DFT (PBE) predicts that rhombohedral ordered Ga₀.₂₅Al₀.₇₅Sb (R3m, #160) has a volume of 30.2 Å³/atom.